Computed values

At the AM05 level, B1 TeZn shows a density of states within about 0.2 eV of the Fermi level of 0.494 states/eV per atom and a mean Fermi velocity of 6.871 10⁵ m/s.